CuAl2Se4(101) surface [I-42m], 19.1 Å slab by LDA → density of states within about 0.2 eV of the Fermi energy 0.674 states/eV per atom
MgBeSe2 [I-42d], substitutional arsenic on the selenium site, substitution level 1/16 by r²SCAN → lattice parameter a 5.644 Å, length of lattice vector c 10.74 Å, mean distance between the dopant and its 2 nearest neighbours 2.235 Å, change in average atomic volume 0.331 %
NbW2S3Te3 [Cm], neutral tungsten vacancy (10-fold site), 27-atom host supercell, chemical potentials taken from the elemental phases by PET-OMat-S (machine-learned potential) (remark: doubtful: it includes the strain energy of another functional's geometry) → E_form 3.17 eV
Fe3Pt6MnNi2 [C2/m] by HSE06 (remark: not the ground state) → density of states within about 0.4 eV of the Fermi energy 0.297 states/eV per atom, spin polarization P close to the Fermi level -34.15 %, maximum local spin moment 4.279 μB, enthalpy of mixing ΔH_mix from the P4/mmm end members FePt2Ni and FePt2Mn 18.51 meV atom⁻¹
Hg3Zn5S4Se4 [Pm], neutral mercury-on-zinc antisite (site 2 of 5), 32-atom host supercell, chemical potentials taken from the elemental phases by PBEsol → E_form 1.18 eV
CGe3 [Pmmn] by HSE06 → density of states within about 0.4 eV of the Fermi energy 0.026 states/eV per atom
HfSnSe2Te2 [P-3m1], neutral Sn-on-Hf antisite, 24-atom cell, from the pure elements by SevenNet-0 (machine-learned potential) (remark: doubtful: it includes the strain energy of another functional's geometry) → E_form 2.00 eV
ordered W0.5Mo0.5(111) surface [Fd-3m], 7.3 Å slab by PBEsol → density of states within about 0.2 eV of the Fermi energy 0.789 states/eV per atom
NbCo6Al5(010) surface [Cmmm], 12.2 Å slab by HSE06 → calculated E_gap 0.00 eV
AgTlSn2Cl6 [P1] by PBEsol → calculated largest Eg near the Fermi energy 2.504 eV, calculated energy gap between occupied and unoccupied states 2.504 eV
Mg2SiO4 [Cmc2_1], substitutional bismuth on the magnesium site (4-fold site), substitution level 1/20 by HSE06 → substitution energy E_sub 8.08 eV
PdNiGa [P4/nmm], substitutional zinc on the palladium site, substitution level 1/8 by PBEsol → density of states within about 0.4 eV of the Fermi energy 0.555 states/eV per atom
ReTe2 [P-1], isolated sheet, 2-layer by MVS → electron affinity 3.98 eV
TiNi5Cu2 [I4/mmm], neutral titanium vacancy, 32 atoms/cell by r²SCAN → mean outward relaxation of the nearest neighbours around the defect -0.070 Å, largest host-atom relaxation distance 0.079 Å
Cu2Ti3O8 [C2/m], neutral Ti vacancy (site 1 of 2), 26-atom cell, from the pure elements by PBEsol (remark: not the ground state; doubtful) → E_form 11.00 eV
L12 TiPd3, substitutional scandium on the titanium site, substitution level 1/8 by r2SCAN+rVV10 (remark: doubtful: the k-mesh, or the interpolation on it, may be too coarse) → density of states within about 0.4 eV of the Fermi energy 0.257 states/eV per atom
TlI3(001) surface [Pnma], 4.8 Å slab by r²SCAN → electron affinity 4.26 eV
CaZn4Ge3 [P4/mmm] by r²SCAN → density of states within about 0.4 eV of the Fermi energy 0.169 states/eV per atom
Nb2AuC [R3m] by optPBE-vdW → density of states within about 0.2 eV of the Fermi energy 0.696 states/eV per atom, mean Fermi speed 3.765 10⁵ m/s
Na2Li2SrP2 [R-3m], neutral phosphorus vacancy, 49 atoms/cell by DD-r2SCANH → maximum local spin moment 0.019 μB
K2CdGeO4 [I-4], (100) surface, 11.8 Å film by vdW-DF2 (remark: doubtful: it includes the strain energy of another functional's geometry) → surface energy 0.58 J/m^2
WHfTe2S2 [Cm] by r2SCAN+rVV10 (remark: doubtful: the cell and its end members may not have kept one structure) → enthalpy of mixing ΔH_mix from the Cm end members WHfTe4 and WHfS4 -8.299 meV atom⁻¹
Ir4Co5 [I4/mmm], (100) surface, 7.7 Å film by r2SCAN+rVV10 → net spin moment 1.30 μB/atom
Hf2Pt2ZnCd [P-1] by PBEsol → density of states within about 0.4 eV of the Fermi energy 0.412 states/eV per atom, enthalpy of mixing ΔH_mix from the Cmcm end members HfPtZn and HfPtCd 8.322 meV atom⁻¹
ordered LuSe0.25S0.75 [Pm-3m] by r2SCAN+D4+SOC (remark: doubtful: it includes the strain energy of another functional's geometry) → heat of formation -2.06 eV per atom
Nb2Pt3S6Se4 [P3m1], neutral sulfur vacancy (site 1 of 6), 45-atom host supercell, chemical potentials taken from the elemental phases by HSE06+D3(BJ) (remark: doubtful: it includes the strain energy of another functional's geometry) → E_form 2.11 eV
ScZn2Ga2 [I4/mmm], (100) surface, 3.9 Å film by HISS → density of states within about 0.2 eV of the Fermi energy 0.257 states/eV per atom
InGa4P4Sb [Imm2], (100) surface, 4.0 Å film by r²SCAN → ionization energy 5.64 eV
HfMoN2 [Pnma], (100) surface, 8.1 Å film by BLYP (remark: doubtful: the cell's symmetry or starting geometry may have kept it from a lower structure) → vacuum work function 3.74 eV
Ti4FeRh [P4/mmm] by PBEsol → heat of formation -0.45 eV per atom
Cs2NpBr6 [Fm-3m], substitutional sulfur on the bromine site, substitution level 1/24 by HSE06 (remark: not the ground state) → total spin magnetic moment of the cell 11 μB, maximum local spin moment 3.198 μB
MgIr8(100) surface [I4/mmm], 8.2 Å slab by HSE06 → calculated E_gap 0.00 eV